Calculated properties

Within rSCAN, BaSrZr2O6 (P4/mmm, #123) (remark: doubtful) is found to have a hole effective mass (harmonic mean over directions) of 1.270 m₀.

Within GGA-PBE, In7AlP2As6 (Pm, #6) (under 6 GPa pressure) is found to have a hole effective mass (harmonic mean over directions) of 0.076 m₀.

Within GGA-PBE, SiO2 (Pna21, #33) (-3% (001) biaxial strain) is found to have a hole effective mass (harmonic mean over directions) of 3.308 m₀, an energy relative to the unstrained structure of 4.790 meV atom⁻¹ and an average in-plane stress (tensile positive) of -1.622 GPa.

Within LAK, ScInAl2O6 (P-3m1, #164) is found to have a hole effective mass (harmonic mean over directions) of 1.619 m₀.

rhombohedral BaTiO3 (under biaxial strain of +3% in the (0001) plane, other dimensions fixed) was studied in WC (remark: doubtful: the result may have an error that comes from the set-up or the analysis), where its hole effective mass (harmonic mean over directions) equals 1.360 m₀.

Within GGA-PBE, a two-dimensional (2D) nanosheet of SnCdSe2 is found to have a hole effective mass (harmonic mean over directions) of 0.692 m₀.

Within GGA-PBEsol, Cu2CdMnCl6 (R3, #146) (remark: doubtful) is found to have a hole effective mass (harmonic mean over directions) of 1.615 m₀.

Within LDA, B6AsSb5 (P3m1) is found to have a hole effective mass (harmonic mean over directions) of 0.221 m₀.

S (P3221, #154) (+0.75% (0001) biaxial strain) was studied in PBEsol+D3, where its hole effective mass (harmonic mean over directions) equals 1.427 m₀, its energy relative to the unstrained structure equals 0.294 meV atom⁻¹ and its average in-plane stress (tensile positive) equals 0.272 GPa.

beta-GeBr4 (under 2 GPa pressure) was studied in rev-vdW-DF2 (remark: doubtful), where its hole effective mass (harmonic mean over directions) equals 0.946 m₀.

Within revPBE, zinc-blende GaP (F-43m) is found to have a hole effective mass (harmonic mean over directions) of 0.222 m₀. Experimentally, it has a hole mass of 0.6 m_e (weighted average).

Within revPBE, RbLiTa2O6 (Amm2, #38) (-3% (001) biaxial strain) is found to have a hole effective mass (harmonic mean over directions) of 1.742 m₀, an energy relative to the unstrained structure of 25.21 meV atom⁻¹ and an average in-plane stress (tensile positive) of -10.32 GPa.

Within PBE+D4, In2TeSe (Cm, #8) (-2.4% strain along the [100] axis, no transverse cell relaxation) is found to have a hole effective mass (harmonic mean over directions) of 0.121 m₀, an energy relative to the unstrained structure of 3.468 meV atom⁻¹ and a uniaxial stress σ (positive in tension) of -1.459 GPa.

MgHfO3 (P4mm, #99) was studied in PBEsol+U (remark: doubtful), where its hole effective mass (harmonic mean over directions) equals 1.652 m₀.

Within r²SCAN, PbCaTi2O6 (I-42m, #121) (remark: doubtful) is found to have a hole effective mass (harmonic mean over directions) of 1.091 m₀.

Within GGA-PBEsol, TiSi6C7 (R3m, #160) (under biaxial strain of +1.5% in the (0001) plane, other dimensions fixed) is found to have a hole effective mass (harmonic mean over directions) of 3.237 m₀, an energy relative to the unstrained structure of 7.995 meV atom⁻¹ and an average in-plane stress (tensile positive) of 7.818 GPa.